According to r²SCAN+SOC, GeP3 in R-3m (remark: The undoped crystal's own electrons and holes change the coefficient by 10 μV/K or more up to 10²¹ per cm³ at 300 K, up to 10²¹ at 600 K and up to 10²¹ at 900 K, and the second set's often at heavier doping and lower temperature too. Those values hang on the overlap, and on giving electrons and holes the same relaxation time. r2SCAN can close a real gap. HSE06 gives these bands no gap) has an intrinsic conductivity normalised by the relaxation time τ at room temperature of 380 ×10¹⁸ per Ω m s, an intrinsic conductivity normalised by the relaxation time τ at 600 K of 380 ×10¹⁸ per Ω m s and an intrinsic conductivity normalised by the relaxation time τ at 900 K of 380 ×10¹⁸ per Ω m s.
According to HSE06+SOC, MgAs2 in I4122 has a relaxation-time-normalized electrical conductivity of the undoped crystal parallel to the a axis at 900 K of 0.00029 ×10¹⁸ per Ω m s and an undoped conductivity σ along lattice vector c divided by scattering time τ at 900 K of 0.00050 ×10¹⁸ per Ω m s.
At the r²SCAN+SOC level, Ba3SiO in Pnma (remark: The undoped crystal's own electrons and holes change the coefficient by 10 μV/K or more up to 10¹⁹ per cm³ at 600 K and up to 10²⁰ at 900 K, and the second set's often at heavier doping and lower temperature too. Those values, of which some even have their sign reversed, hang on the gap, and on giving electrons and holes the same relaxation time. r2SCAN usually makes a gap too narrow. HSE06 gives these bands a gap of 0.60 eV) shows an undoped conductivity σ along lattice vector c divided by scattering time τ at room temperature of 0.00043 ×10¹⁸ per Ω m s, an undoped conductivity σ along lattice vector c divided by scattering time τ at 600 K of 0.083 ×10¹⁸ per Ω m s and an undoped conductivity σ along lattice vector c divided by scattering time τ at 900 K of 0.66 ×10¹⁸ per Ω m s.
At the r²SCAN+SOC level, orthorhombic Y2Se3 in Fddd shows a relaxation-time-normalized electrical conductivity of the undoped crystal parallel to the a axis at 900 K of 0.00065 ×10¹⁸ per Ω m s, an undoped electrical conductivity over relaxation time along the b axis at 900 K of 0.00070 ×10¹⁸ per Ω m s and an undoped conductivity σ along lattice vector c divided by scattering time τ at 900 K of 0.00057 ×10¹⁸ per Ω m s.
According to r²SCAN+SOC, rhombohedral Bi2MgTe4 in R-3m (remark: The undoped crystal's own electrons and holes change the coefficient by 10 μV/K or more up to 10¹⁸ per cm³ at 300 K, up to 10¹⁹ at 600 K and up to 10²⁰ at 900 K, and the second set's often at heavier doping and lower temperature too. Those values, of which some even have their sign reversed, hang on the gap, and on giving electrons and holes the same relaxation time. r2SCAN usually makes a gap too narrow. HSE06 gives these bands a gap of 0.16 eV) has an intrinsic conductivity normalised by the relaxation time τ at room temperature of 0.099 ×10¹⁸ per Ω m s, an intrinsic conductivity normalised by the relaxation time τ at 600 K of 0.63 ×10¹⁸ per Ω m s and an intrinsic conductivity normalised by the relaxation time τ at 900 K of 1.5 ×10¹⁸ per Ω m s.
According to r²SCAN+SOC, monoclinic ordered Hf0.5Zr0.5Se0.5S2.5 in Pm (remark: The undoped crystal's own electrons and holes change the coefficient by 10 μV/K or more up to 10¹⁸ per cm³ at 900 K, and the second set's often at heavier doping and lower temperature too. Those values hang on the gap, and on giving electrons and holes the same relaxation time. r2SCAN usually makes a gap too narrow. HSE06 gives these bands a gap of 1.76 eV) has a σ/τ (undoped, best-conducting axis, 600 K) of 0.00011 ×10¹⁸ per Ω m s, a σ/τ (undoped, best-conducting axis, 900 K) of 0.011 ×10¹⁸ per Ω m s, an undoped σ/τ along the second-best conducting axis at 600 K of 9.4e-05 ×10¹⁸ per Ω m s, an undoped σ/τ along the second-best conducting axis at 900 K of 0.011 ×10¹⁸ per Ω m s, an undoped conductivity-to-relaxation-time ratio in the third most conductive principal direction at 600 K of 7.3e-06 ×10¹⁸ per Ω m s and an undoped conductivity-to-relaxation-time ratio in the third most conductive principal direction at 900 K of 0.00057 ×10¹⁸ per Ω m s.
At the HSE06+SOC level, ScAgSn in P-62m shows a relaxation-time-normalized electrical conductivity of the undoped crystal parallel to the a axis at room temperature of 37 ×10¹⁸ per Ω m s, a relaxation-time-normalized electrical conductivity of the undoped crystal parallel to the a axis at 600 K of 36 ×10¹⁸ per Ω m s, a relaxation-time-normalized electrical conductivity of the undoped crystal parallel to the a axis at 900 K of 38 ×10¹⁸ per Ω m s, an undoped conductivity σ along lattice vector c divided by scattering time τ at room temperature of 82 ×10¹⁸ per Ω m s, an undoped conductivity σ along lattice vector c divided by scattering time τ at 600 K of 85 ×10¹⁸ per Ω m s and an undoped conductivity σ along lattice vector c divided by scattering time τ at 900 K of 90 ×10¹⁸ per Ω m s.
At the HSE06+SOC level, tetragonal ordered AgIn0.5Ga0.5Te2 in I-4 shows an intrinsic conductivity normalised by the relaxation time τ at 600 K of 0.00031 ×10¹⁸ per Ω m s and an intrinsic conductivity normalised by the relaxation time τ at 900 K of 0.012 ×10¹⁸ per Ω m s.
At the HSE06+SOC level, orthorhombic Pd2As in Cmc21 shows an intrinsic conductivity normalised by the relaxation time τ at room temperature of 200 ×10¹⁸ per Ω m s, an intrinsic conductivity normalised by the relaxation time τ at 600 K of 200 ×10¹⁸ per Ω m s and an intrinsic conductivity normalised by the relaxation time τ at 900 K of 200 ×10¹⁸ per Ω m s.
According to r²SCAN+SOC, rhombohedral Al6C3N2 in R-3m (remark: The undoped crystal's own electrons and holes change the coefficient by 10 μV/K or more up to 10²⁰ per cm³ at 300 K, up to 10²¹ at 600 K and up to 10²¹ at 900 K, and the second set's often at heavier doping and lower temperature too. Those values, of which some even have their sign reversed, hang on the gap, and on giving electrons and holes the same relaxation time. r2SCAN can close a real gap. HSE06 gives these bands a gap of 0.40 eV) has a relaxation-time-normalized electrical conductivity of the undoped crystal parallel to the a axis at room temperature of 9.2 ×10¹⁸ per Ω m s, a relaxation-time-normalized electrical conductivity of the undoped crystal parallel to the a axis at 600 K of 19 ×10¹⁸ per Ω m s, a relaxation-time-normalized electrical conductivity of the undoped crystal parallel to the a axis at 900 K of 28 ×10¹⁸ per Ω m s, an undoped conductivity σ along lattice vector c divided by scattering time τ at room temperature of 0.024 ×10¹⁸ per Ω m s, an undoped conductivity σ along lattice vector c divided by scattering time τ at 600 K of 0.043 ×10¹⁸ per Ω m s and an undoped conductivity σ along lattice vector c divided by scattering time τ at 900 K of 0.063 ×10¹⁸ per Ω m s.
At the r²SCAN+SOC level, tetragonal ordered Mg0.5Hg0.5SiAs2 in I-4 (remark: The undoped crystal's own electrons and holes change the coefficient by 10 μV/K or more up to 10¹⁸ per cm³ at 900 K, and the second set's often at heavier doping and lower temperature too. Those values hang on the gap, and on giving electrons and holes the same relaxation time. r2SCAN usually makes a gap too narrow. HSE06 gives these bands a gap of 1.46 eV) shows a relaxation-time-normalized electrical conductivity of the undoped crystal parallel to the a axis at 600 K of 0.00011 ×10¹⁸ per Ω m s, a relaxation-time-normalized electrical conductivity of the undoped crystal parallel to the a axis at 900 K of 0.0094 ×10¹⁸ per Ω m s, an undoped conductivity σ along lattice vector c divided by scattering time τ at 600 K of 6.7e-05 ×10¹⁸ per Ω m s and an undoped conductivity σ along lattice vector c divided by scattering time τ at 900 K of 0.0054 ×10¹⁸ per Ω m s.
At the r²SCAN+SOC level, Cu2SiSe3 in Cmc21 (remark: The undoped crystal's own electrons and holes change the coefficient by 10 μV/K or more up to 10¹⁸ per cm³ at 900 K, and the second set's often at heavier doping and lower temperature too. Those values hang on the gap, and on giving electrons and holes the same relaxation time. r2SCAN usually makes a gap too narrow. HSE06 gives these bands a gap of 1.68 eV) shows a relaxation-time-normalized electrical conductivity of the undoped crystal parallel to the a axis at 600 K of 0.00069 ×10¹⁸ per Ω m s, a relaxation-time-normalized electrical conductivity of the undoped crystal parallel to the a axis at 900 K of 0.026 ×10¹⁸ per Ω m s, an undoped electrical conductivity over relaxation time along the b axis at 600 K of 0.00063 ×10¹⁸ per Ω m s, an undoped electrical conductivity over relaxation time along the b axis at 900 K of 0.025 ×10¹⁸ per Ω m s, an undoped conductivity σ along lattice vector c divided by scattering time τ at 600 K of 0.0011 ×10¹⁸ per Ω m s and an undoped conductivity σ along lattice vector c divided by scattering time τ at 900 K of 0.042 ×10¹⁸ per Ω m s.
According to r²SCAN+SOC, NbSe2Br2 in P-1 (remark: The undoped crystal's own electrons and holes change the coefficient by 10 μV/K or more up to 10¹⁸ per cm³ at 900 K, and the second set's often at heavier doping and lower temperature too. Those values hang on the gap, and on giving electrons and holes the same relaxation time. r2SCAN usually makes a gap too narrow. HSE06 gives these bands a gap of 1.84 eV) has an intrinsic conductivity normalised by the relaxation time τ at 600 K of 0.00013 ×10¹⁸ per Ω m s and an intrinsic conductivity normalised by the relaxation time τ at 900 K of 0.0087 ×10¹⁸ per Ω m s.
At the r²SCAN+SOC level, triclinic Bi4MgO8 in P-1 (remark: The undoped crystal's own electrons and holes change the coefficient by 10 μV/K or more up to 10¹⁹ per cm³ at 900 K, and the second set's often at heavier doping and lower temperature too. Those values hang on the gap, and on giving electrons and holes the same relaxation time. r2SCAN usually makes a gap too narrow. HSE06 gives these bands a gap of 1.68 eV) shows an intrinsic conductivity normalised by the relaxation time τ at 600 K of 0.00031 ×10¹⁸ per Ω m s and an intrinsic conductivity normalised by the relaxation time τ at 900 K of 0.018 ×10¹⁸ per Ω m s.
According to HSE06+SOC, tetragonal AgIn2AsS2 in I-4m2 has an intrinsic conductivity normalised by the relaxation time τ at 600 K of 0.0021 ×10¹⁸ per Ω m s and an intrinsic conductivity normalised by the relaxation time τ at 900 K of 0.049 ×10¹⁸ per Ω m s.
At the HSE06+SOC level, orthorhombic NbNiAs in Pnma shows a relaxation-time-normalized electrical conductivity of the undoped crystal parallel to the a axis at room temperature of 77 ×10¹⁸ per Ω m s, a relaxation-time-normalized electrical conductivity of the undoped crystal parallel to the a axis at 600 K of 94 ×10¹⁸ per Ω m s, a relaxation-time-normalized electrical conductivity of the undoped crystal parallel to the a axis at 900 K of 120 ×10¹⁸ per Ω m s, an undoped electrical conductivity over relaxation time along the b axis at room temperature of 74 ×10¹⁸ per Ω m s, an undoped electrical conductivity over relaxation time along the b axis at 600 K of 87 ×10¹⁸ per Ω m s and an undoped electrical conductivity over relaxation time along the b axis at 900 K of 100 ×10¹⁸ per Ω m s.
According to r²SCAN+SOC, MgZn3Te4 in I-42m has a relaxation-time-normalized electrical conductivity of the undoped crystal parallel to the a axis at 900 K of 7e-05 ×10¹⁸ per Ω m s and an undoped conductivity σ along lattice vector c divided by scattering time τ at 900 K of 6.3e-05 ×10¹⁸ per Ω m s.
According to r²SCAN+SOC, Sr2ZnN2 in I4/mmm (remark: The undoped crystal's own electrons and holes change the coefficient by 10 μV/K or more up to 10¹⁸ per cm³ at 900 K, and the second set's often at heavier doping and lower temperature too. Those values hang on the gap, and on giving electrons and holes the same relaxation time. r2SCAN usually makes a gap too narrow. HSE06 gives these bands a gap of 1.64 eV) has an intrinsic conductivity normalised by the relaxation time τ at 600 K of 0.00017 ×10¹⁸ per Ω m s and an intrinsic conductivity normalised by the relaxation time τ at 900 K of 0.013 ×10¹⁸ per Ω m s.
According to r²SCAN+SOC, rhombohedral InSbSe2 in R-3m (remark: The undoped crystal's own electrons and holes change the coefficient by 10 μV/K or more up to 10²⁰ per cm³ at 300 K, up to 10²⁰ at 600 K and up to 10²⁰ at 900 K, and the second set's often at heavier doping and lower temperature too. Those values hang on the overlap, and on giving electrons and holes the same relaxation time. r2SCAN can close a real gap. HSE06 gives these bands no gap) has an intrinsic conductivity normalised by the relaxation time τ at room temperature of 19 ×10¹⁸ per Ω m s, an intrinsic conductivity normalised by the relaxation time τ at 600 K of 29 ×10¹⁸ per Ω m s and an intrinsic conductivity normalised by the relaxation time τ at 900 K of 45 ×10¹⁸ per Ω m s.
At the r²SCAN+SOC level, trigonal Sn2Sb2Te5 in P-3m1 (remark: The undoped crystal's own electrons and holes change the coefficient by 10 μV/K or more up to 10¹⁹ per cm³ at 300 K, up to 10²⁰ at 600 K and up to 10²⁰ at 900 K, and the second set's often at heavier doping and lower temperature too. Those values hang on the overlap, and on giving electrons and holes the same relaxation time. r2SCAN can close a real gap. HSE06 gives these bands no gap) shows a relaxation-time-normalized electrical conductivity of the undoped crystal parallel to the a axis at room temperature of 9.2 ×10¹⁸ per Ω m s, a relaxation-time-normalized electrical conductivity of the undoped crystal parallel to the a axis at 600 K of 18 ×10¹⁸ per Ω m s and a relaxation-time-normalized electrical conductivity of the undoped crystal parallel to the a axis at 900 K of 27 ×10¹⁸ per Ω m s.
At the r²SCAN+SOC level, Mg3HfTi2N6 in C2/m (remark: The undoped crystal's own electrons and holes change the coefficient by 10 μV/K or more up to 10¹⁹ per cm³ at 900 K, and the second set's often at heavier doping and lower temperature too. Those values hang on the gap, and on giving electrons and holes the same relaxation time. r2SCAN usually makes a gap too narrow. HSE06 gives these bands a gap of 1.49 eV) shows a σ/τ (undoped, best-conducting axis, 600 K) of 0.0026 ×10¹⁸ per Ω m s, a σ/τ (undoped, best-conducting axis, 900 K) of 0.078 ×10¹⁸ per Ω m s, an undoped σ/τ along the second-best conducting axis at 600 K of 0.0025 ×10¹⁸ per Ω m s, an undoped σ/τ along the second-best conducting axis at 900 K of 0.077 ×10¹⁸ per Ω m s, an undoped conductivity-to-relaxation-time ratio in the third most conductive principal direction at 600 K of 0.0014 ×10¹⁸ per Ω m s and an undoped conductivity-to-relaxation-time ratio in the third most conductive principal direction at 900 K of 0.049 ×10¹⁸ per Ω m s.
At the HSE06+SOC level, Cu2InGaTe2Se2 in C2 shows a σ/τ (undoped, best-conducting axis, 600 K) of 0.00079 ×10¹⁸ per Ω m s, a σ/τ (undoped, best-conducting axis, 900 K) of 0.023 ×10¹⁸ per Ω m s, an undoped σ/τ along the second-best conducting axis at 600 K of 0.00063 ×10¹⁸ per Ω m s, an undoped σ/τ along the second-best conducting axis at 900 K of 0.019 ×10¹⁸ per Ω m s, an undoped conductivity-to-relaxation-time ratio in the third most conductive principal direction at 600 K of 0.00062 ×10¹⁸ per Ω m s and an undoped conductivity-to-relaxation-time ratio in the third most conductive principal direction at 900 K of 0.019 ×10¹⁸ per Ω m s.
At the r²SCAN+SOC level, hexagonal Pt3In2 in P63/mmc (remark: The undoped crystal's own electrons and holes change the coefficient by 10 μV/K or more up to 10²¹ per cm³ at 300 K, up to 10²¹ at 600 K and up to 10²¹ at 900 K, and the second set's often at heavier doping and lower temperature too. Those values, of which some even have their sign reversed, hang on the overlap, and on giving electrons and holes the same relaxation time) shows a relaxation-time-normalized electrical conductivity of the undoped crystal parallel to the a axis at room temperature of 94 ×10¹⁸ per Ω m s, a relaxation-time-normalized electrical conductivity of the undoped crystal parallel to the a axis at 600 K of 100 ×10¹⁸ per Ω m s, a relaxation-time-normalized electrical conductivity of the undoped crystal parallel to the a axis at 900 K of 110 ×10¹⁸ per Ω m s, an undoped conductivity σ along lattice vector c divided by scattering time τ at room temperature of 130 ×10¹⁸ per Ω m s, an undoped conductivity σ along lattice vector c divided by scattering time τ at 600 K of 140 ×10¹⁸ per Ω m s and an undoped conductivity σ along lattice vector c divided by scattering time τ at 900 K of 160 ×10¹⁸ per Ω m s.
At the HSE06+SOC level, tetragonal Al2SiS in I-42d shows an intrinsic conductivity normalised by the relaxation time τ at 900 K of 0.00026 ×10¹⁸ per Ω m s.
At the HSE06+SOC level, hexagonal YAl3C3 in P63/mmc shows a relaxation-time-normalized electrical conductivity of the undoped crystal parallel to the a axis at room temperature of 1.6e-05 ×10¹⁸ per Ω m s, a relaxation-time-normalized electrical conductivity of the undoped crystal parallel to the a axis at 600 K of 0.016 ×10¹⁸ per Ω m s, a relaxation-time-normalized electrical conductivity of the undoped crystal parallel to the a axis at 900 K of 0.21 ×10¹⁸ per Ω m s, an undoped conductivity σ along lattice vector c divided by scattering time τ at room temperature of 2.8e-05 ×10¹⁸ per Ω m s, an undoped conductivity σ along lattice vector c divided by scattering time τ at 600 K of 0.025 ×10¹⁸ per Ω m s and an undoped conductivity σ along lattice vector c divided by scattering time τ at 900 K of 0.28 ×10¹⁸ per Ω m s.
At the HSE06+SOC level, monoclinic Y4SnTe4 in C2/m shows an intrinsic conductivity normalised by the relaxation time τ at room temperature of 15 ×10¹⁸ per Ω m s, an intrinsic conductivity normalised by the relaxation time τ at 600 K of 17 ×10¹⁸ per Ω m s and an intrinsic conductivity normalised by the relaxation time τ at 900 K of 21 ×10¹⁸ per Ω m s.
At the HSE06+SOC level, monoclinic Ag2HgGeTe3S in Cm shows an undoped conductivity-to-relaxation-time ratio in the third most conductive principal direction at room temperature of 2.4e-06 ×10¹⁸ per Ω m s, an undoped conductivity-to-relaxation-time ratio in the third most conductive principal direction at 600 K of 0.0038 ×10¹⁸ per Ω m s and an undoped conductivity-to-relaxation-time ratio in the third most conductive principal direction at 900 K of 0.068 ×10¹⁸ per Ω m s.
At the r²SCAN+SOC level, tetragonal Ag2HgGeTe4 in I-4 (remark: The undoped crystal's own electrons and holes change the coefficient by 10 μV/K or more up to 10¹⁹ per cm³ at 300 K, up to 10¹⁹ at 600 K and up to 10²⁰ at 900 K, and the second set's often at heavier doping and lower temperature too. Those values, of which some even have their sign reversed, hang on the gap, and on giving electrons and holes the same relaxation time. r2SCAN usually makes a gap too narrow. HSE06 gives these bands a gap of 0.33 eV) shows an intrinsic conductivity normalised by the relaxation time τ at room temperature of 0.41 ×10¹⁸ per Ω m s, an intrinsic conductivity normalised by the relaxation time τ at 600 K of 1.1 ×10¹⁸ per Ω m s and an intrinsic conductivity normalised by the relaxation time τ at 900 K of 2.4 ×10¹⁸ per Ω m s.
At the r²SCAN+SOC level, orthorhombic PbS in Pnma (remark: The undoped crystal's own electrons and holes change the coefficient by 10 μV/K or more up to 10¹⁸ per cm³ at 900 K, and the second set's often at heavier doping and lower temperature too. Those values hang on the gap, and on giving electrons and holes the same relaxation time. r2SCAN usually makes a gap too narrow. HSE06 gives these bands a gap of 1.31 eV) shows an intrinsic conductivity normalised by the relaxation time τ at 600 K of 0.00023 ×10¹⁸ per Ω m s and an intrinsic conductivity normalised by the relaxation time τ at 900 K of 0.015 ×10¹⁸ per Ω m s.
According to r²SCAN+SOC, rhombohedral ordered ZnSe0.8S0.2 in R3m has an intrinsic conductivity normalised by the relaxation time τ at 900 K of 6.2e-05 ×10¹⁸ per Ω m s.
According to r²SCAN+SOC, tetragonal Ba3In2O5Se in P4/mmm (remark: The undoped crystal's own electrons and holes change the coefficient by 10 μV/K or more up to 10¹⁹ per cm³ at 900 K, and the second set's often at heavier doping and lower temperature too. Those values hang on the gap, and on giving electrons and holes the same relaxation time. r2SCAN usually makes a gap too narrow. HSE06 gives these bands a gap of 1.31 eV) has a relaxation-time-normalized electrical conductivity of the undoped crystal parallel to the a axis at 600 K of 0.0023 ×10¹⁸ per Ω m s, a relaxation-time-normalized electrical conductivity of the undoped crystal parallel to the a axis at 900 K of 0.053 ×10¹⁸ per Ω m s, an undoped conductivity σ along lattice vector c divided by scattering time τ at 600 K of 0.0019 ×10¹⁸ per Ω m s and an undoped conductivity σ along lattice vector c divided by scattering time τ at 900 K of 0.046 ×10¹⁸ per Ω m s.
According to HSE06+SOC, monoclinic ordered BeGeAs1.5P0.5 in C2 has an intrinsic conductivity normalised by the relaxation time τ at 600 K of 2.3e-05 ×10¹⁸ per Ω m s and an intrinsic conductivity normalised by the relaxation time τ at 900 K of 0.0028 ×10¹⁸ per Ω m s.